Simulation summary

According to r2SCAN, HfPo (space group #194) has an elastic modulus c$_{11}$ of 134 GPa, an elastic modulus c$_{12}$ of 58.1 GPa, an elastic modulus c$_{13}$ of 69.4 GPa, an elastic modulus c$_{33}$ of 163 GPa and an elastic modulus c$_{44}$ of 89.6 GPa.
According to r2SCAN, CaAg$_2$GaAl (space group #44) has an elastic modulus c$_{11}$ of 79.6 GPa, an elastic modulus c$_{12}$ of 43.4 GPa, an elastic modulus c$_{13}$ of 67.9 GPa, an elastic modulus c$_{22}$ of 79.3 GPa, an elastic modulus c$_{23}$ of 66.5 GPa and an elastic modulus c$_{33}$ of 99.8 GPa.
At the r2SCAN level, Ca$_2$MgZn (space group #63) shows an elastic modulus c$_{11}$ of 63.6 GPa, an elastic modulus c$_{12}$ of 19.1 GPa, an elastic modulus c$_{13}$ of 11.3 GPa, an elastic modulus c$_{22}$ of 62.4 GPa, an elastic modulus c$_{23}$ of 20.0 GPa and an elastic modulus c$_{33}$ of 53.6 GPa.
At the r2SCAN level, CaAgTi(PO4)3 (space group R3c) shows an elastic modulus c$_{11}$ of 168 GPa, an elastic modulus c$_{12}$ of 75.0 GPa, an elastic modulus c$_{13}$ of 89.8 GPa, an elastic modulus c$_{33}$ of 162 GPa, an elastic modulus c$_{44}$ of 51.3 GPa and an elastic modulus c$_{14}$ of -0.7 GPa.
At the r2SCAN+rVV10 level, AgCuHgSnTe$_4$ (space group #82) shows an elastic modulus c$_{11}$ of 62.0 GPa, an elastic modulus c$_{12}$ of 41.6 GPa, an elastic modulus c$_{13}$ of 41.8 GPa, an elastic modulus c$_{33}$ of 59.0 GPa, an elastic modulus c$_{44}$ of 23.3 GPa and an elastic modulus c$_{66}$ of 22.2 GPa.
At the r2SCAN level, Y$_2$CoZn$_2$ (space group #12) shows an elastic modulus c$_{44}$ of 49.9 GPa, an elastic modulus c$_{55}$ of 36.5 GPa, an elastic modulus c$_{66}$ of 15.2 GPa, an elastic modulus c$_{15}$ of -0.7 GPa, an elastic modulus c$_{25}$ of 1.2 GPa and an elastic modulus c$_{35}$ of -4.6 GPa.
According to r2SCAN, Cs3NaW2O8 (space group P-3m1) has an elastic modulus c$_{11}$ of 45.5 GPa, an elastic modulus c$_{12}$ of 22.2 GPa, an elastic modulus c$_{13}$ of 8.5 GPa, an elastic modulus c$_{33}$ of 72.5 GPa, an elastic modulus c$_{44}$ of 8.2 GPa and an elastic modulus c$_{14}$ of 3.2 GPa.
According to r2SCAN+rVV10, CsRbGeS$_3$ (space group #12) has an elastic modulus c$_{11}$ of 36.4 GPa, an elastic modulus c$_{12}$ of 6.2 GPa, an elastic modulus c$_{13}$ of 14.5 GPa, an elastic modulus c$_{22}$ of 42.0 GPa, an elastic modulus c$_{23}$ of 7.6 GPa and an elastic modulus c$_{33}$ of 41.4 GPa.